Calculated properties

bare Ge(001)-2×1 surface, reaction SiH3Cl(g) → SiH2Cl* + H* (dissociative adsorption; SiH2Cl goes to the Sn atom and H to the Ge atom) at neighbouring atoms of two dimers in one row (bare Ge and bare Sn), slab model with a 2.56 nm² lateral cell by r2SCAN+rVV10 => d(Si–Sn) at the TS (bond formed) 2.87 Å, d(H–Ge) at the TS (bond formed) 1.75 Å, d(Si–H) at the TS (bond cleaved) 1.73 Å, lower-bound estimate of the transition structure's imaginary frequency 129 1/cm